Simulation summary

When HfCl4 adsorbed on a full inhibitor layer of benzoic acid (bound by PhCOOH → C7H5O2* + ½ H2; 2.0 per nm²), less one molecule per cell, on bare W(110) (1.48 nm² cell) is calculated with transition-state theory on optB88-vdW//r²SCAN+rVV10 (remark: not checked against measurements; with estimated vibrations), the Arrhenius Ea for molecular desorption at 250 °C is 3.12 eV, the log10 of the molecular desorption rate constant in s⁻¹ at 150 °C is -18.8, the log10 of the molecular desorption rate constant in s⁻¹ at 250 °C is -11.7 and the log10 of the molecular desorption rate constant in s⁻¹ at 350 °C is -6.9.
We ran r²SCAN+rVV10 on the reaction [C2H3O2]* + HfCp(OMe)3 → OMe* + [C2H3O2]Hf(C5H5)(OMe)2* (HfCp(OMe)3 = (cyclopentadienyl)trimethoxohafnium) at a full inhibitor layer of acetic acid (bound by AcOH → C2H3O2* + ½ H2; 6.7 per nm²), less one molecule per cell, on pristine Cu(111) (1.48 nm² of surface per supercell) and found that its Bader charge on the reacting Cu atom in the transition state is 0.23 e and its Bader charge on the reacting Hf atom in the transition state is 2.59 e.
When trimethylgallium adsorbed on a full inhibitor layer of butanethiol (bound by BuSH + OH* → C4H9S* + H2O; 3.3 per nm²), less one molecule per cell, on amorphous HfO2 with 6.7 OH per nm² (1.19 nm² cell, gas at 10 Pa) is calculated with transition-state theory on rev-vdW-DF2//r²SCAN+rVV10 (remark: not checked against measurements; one patch of a glass that a learned potential made; with estimated vibrations), the log10(equilibrium coverage) of the molecularly adsorbed species at 250 °C, as a fraction of sites and with reactions neglected is -7.1.
When bis(N,N'-diisopropylacetamidinato)cobalt adsorbed on OH-terminated amorphous SiO₂ (4.1 OH nm⁻²) (1.45 nm² of surface per supercell) is calculated with transition-state theory on ωB97M-V//r²SCAN+rVV10 (remark: not checked against measurements; one patch of a glass that a learned potential made; the slab has a lower form), the Arrhenius Ea for molecular desorption at 250 °C is 1.49 eV, the log10 of the molecular desorption rate constant in s⁻¹ at 150 °C is 3.4, the log10 of the molecular desorption rate constant in s⁻¹ at 250 °C is 6.8, the log10 of the molecular desorption rate constant in s⁻¹ at 350 °C is 9.0 and the log10 of the molecular desorption rate constant in s⁻¹ at 450 °C is 10.7.
When the reaction RuO4 → RuO3* + O* at a full inhibitor layer of methanesulfonic acid (bound by MeSO3H → CH3SO3* + ½ H2; 5.6 per nm²) on clean TiN(100) surface (1.78 nm² of surface per supercell) is calculated with r²SCAN+rVV10 (remark: not checked against measurements; from a constrained structure, not a true saddle; its electronic state is in doubt; the adsorbed precursor is ionized, so this holds only at about one per cell), the barrier height measured from the adsorbed state is 4.01 eV.
We ran transition-state theory on rev-vdW-DF2//r²SCAN+rVV10 on HfCl4 adsorbed on a full inhibitor layer of aniline (bound by aniline → C6H6N* + ½ H2; 3.3 per nm²), less one molecule per cell, on bare Ru(10-10) (0.92 nm² cell, gas at 10 Pa) (remark: not checked against measurements; its electronic state is in doubt; r2SCAN+rVV10's magnetism here may be an artefact; with estimated vibrations) and found that its log10(equilibrium coverage) of the molecularly adsorbed species at 250 °C, as a fraction of sites and with reactions neglected is -0.7.
We ran HSE06-D3(BJ)//r²SCAN+rVV10 on tetrakis(dimethylamido)hafnium adsorbed on a full inhibitor layer of octylphosphonic acid (bound by OctPO3H2 + NH2* → PC8H18O3* + NH3; 4.3 per nm²) on amorphous Si₃N₄ surface with 4.3 NH₂ nm⁻² and 4.3 NH nm⁻² (1.16 nm² of surface per supercell) (remark: not checked against measurements; one patch of a glass that a learned potential made; the slab has a lower form) and found that its adsorption energy of the intact molecule, negative when bound is -0.59 eV.
When the reaction Hf(OtBu)4 → Hf(OtBu)3* + OtBu* (with one of the surface's OH pulled off it and onto the Hf in the product's settled form; Hf(OtBu)4 = tetrakis(tert-butoxo)hafnium) on OH-terminated amorphous InGaZnO₄ (6.9 OH nm⁻²) (2.33 nm² of surface per supercell) is calculated with ωB97M-V//r²SCAN+rVV10 (remark: r2SCAN+rVV10 missed its lab check on barriers; a lower path may exist; one patch of a glass that a learned potential made; the slab has a lower form), the saddle-point energy relative to the isolated reactants is -1.20 eV.
When bis(ethylcyclopentadienyl)ruthenium adsorbed on a-Al₂O₃ with 7.2 F/nm² (supercell area 1.11 nm², p_gas = 10 Pa) is calculated with transition-state theory on ωB97M-V//r²SCAN+rVV10 (remark: not checked against measurements; one patch of a glass that a learned potential made; the slab has a lower form), the log10(equilibrium coverage) of the molecularly adsorbed species at 250 °C, as a fraction of sites and with reactions neglected is -2.0.
When the reaction RuO4 → RuO3* + O* on clean TiC(100) surface (supercell area 1.21 nm², p_gas = 10 Pa) is calculated with transition-state theory on rev-vdW-DF2//r²SCAN+rVV10 (remark: this method missed its lab check on sticking probabilities; a structure isn't fully relaxed; its electronic state is in doubt; with estimated vibrations), the Ea(from adsorbed state, 250 °C) in the Arrhenius rate law is 1.06 eV, the log10 of the first-order rate constant for reaction of the adsorbed species, in s⁻¹, at 250 °C is 3.1, the log10 of the reverse rate constant in s⁻¹ at 250 °C is -4.5 and the decadic logarithm of the reaction probability per incident molecule at 250 °C is 0.0.
We ran r²SCAN+rVV10 on the reaction MoCl5 → MoCl4* + Cl* at a full inhibitor layer of aniline (bound by aniline + OH* → C6H6N* + H2O; 3.3 per nm²) on hydroxylated hexagonal La2O3(0001), with 10.0 OH per nm² (1.20 nm² cell) (remark: not checked against measurements; a surface atom is drawn up, over an unknown barrier; other bonds change too; the inhibitors move aside, over an unknown barrier; the slab has a lower form; the surface has many forms, and lower ones may exist) and found that its E(adsorbed products) − E(separated reactants) is -0.85 eV.
When the reaction O-[C3H9Si]* + MoCl5 → O-MoCl4* + [C3H9Si]Cl at a full inhibitor layer of (dimethylamino)trimethylsilane (bound by SiMe3(NMe2) + H* → SiC3H9* + C2H7N; 2.3 per nm²), less one molecule per cell, on hydroxylated rutile SnO₂(110), with 4.7 terminal OH and 4.7 bridging OH per nm² (supercell area 1.29 nm², p_gas = 10 Pa) is calculated with transition-state theory on rev-vdW-DF2//r²SCAN+rVV10 (remark: not checked against measurements; a higher saddle may lie on the way; an unconfirmed saddle; sensitive to the slab's thickness; with estimated vibrations), the lg(r_net / s⁻¹) per site, competing pathways excluded, T = 250 °C is -25.0, the lg(r_net / s⁻¹) per site, competing pathways excluded, T = 400 °C is -19.6 and the lg(r_net / s⁻¹) per site, competing pathways excluded, T = 550 °C is -16.1.
When the reaction Hf(NMe2)4 → C8H23HfN4* + H* (by C-H scission; Hf(NMe2)4 = tetrakis(dimethylamido)hafnium) at a full inhibitor layer of aniline (bound by aniline → C6H6N* + ½ H2; 3.0 per nm²), less one molecule per cell, on pristine Rh(111) (supercell area 0.99 nm², p_gas = 10 Pa) is calculated with transition-state theory on rev-vdW-DF2//r²SCAN+rVV10 (remark: not checked against measurements; assumes that the H is carried off; its electronic state is in doubt; r2SCAN+rVV10's magnetism here may be an artefact; with estimated vibrations), the lg(r_net / s⁻¹) per site, competing pathways excluded, T = 150 °C is 3.8, the lg(r_net / s⁻¹) per site, competing pathways excluded, T = 250 °C is 1.9 and the lg(r_net / s⁻¹) per site, competing pathways excluded, T = 350 °C is 0.6.